DFT results

According to r2SCAN, monoclinic CsPb(BF4)3 [Cm, no. 8] has a mean Bader basin volume (Cs) of 39.8 Å³, a mean Bader basin volume (Pb) of 19.8 Å³, a mean Bader basin volume (B) of 1.0 Å³ and a mean Bader basin volume (F) of 15.5 Å³.
According to r2SCAN, NiSc7Cl12 [R-3] has an electron effective mass of 2.30 m_e.
According to r2SCAN, cubic Ca12Pd6Bi [Im-3, no. 204] has a computed band gap of 0.00 eV.
According to r2SCAN, tetragonal Sc4NiAg3 [P4/mmm, no. 123] has a nearest neighbours (Sc–Ni) of 2.77 Å and a nearest neighbours (Sc–Ag) of 2.94 Å.